Computed values

r²SCAN+rVV10 run on PaYLiS4 (Imma, no. 74) finished: electron mass parallel to the a-axis = 0.70 m₀, electron effective mass along c = 1.3 m₀, b-axis electron effective mass = 1.4 m₀